When two parallel MoGe2N4 layers sliding from AbBcBbA BcCaCcB to AbBcBbA CaAbAaC registry (sites lettered from the bottom, anions in capitals) is calculated with LDA (remark: not checked against measurements), the 2D elastic stiffness c11 (single layer) is 472.9 N/m and the 2D elastic stiffness c12 (single layer) is 156.1 N/m.